DFT results

triclinic RbKCl4 (space group P-1) by HSEsol (remark: doubtful: it includes the strain energy of another functional's geometry) → energy of mixing from KCl2 and RbCl2 in the C2/m structure 3.982 meV/atom